Sr5CaN2Bi2 (I4/mmm) by PBE0 (remark: doubtful: it includes the strain energy of another functional's geometry) => E_mix (ref. Ca3NBi and Sr3NBi, both Pm-3m) 7.929 meV atom⁻¹
SrCa2NBi (P4/mmm) by PBE0 (remark: doubtful: it includes the strain energy of another functional's geometry) => E_mix (ref. Ca3NBi and Sr3NBi, both Pm-3m) 18.14 meV atom⁻¹
Sr2CaNBi (P4/mmm) by DFT-LDA (remark: doubtful: the cell and its end members may not have kept one structure) => E_mix (ref. Ca3NBi and Sr3NBi, both Pm-3m) 15.11 meV atom⁻¹